Calculations on KCu3WS4 (space group P2) with DFT (r2SCAN) yield a calculated E_gap of 0.1 eV.

With DFT (r2SCAN), we obtain for Ba7Sr6Hg(O2)14 (space group P-1) a density of 5.35 g/cc.

With hybrid DFT (HSE06), we obtain for Gd2MgZrO6 (space group P2_1/c) (remark: without LO-TO splitting) a highest optical phonon frequency at Γ of 685 cm^-1.

With r²SCAN+D4, we obtain for NiPtP4 (space group P-1) a cell volume per atom of 16 Å³ per atom.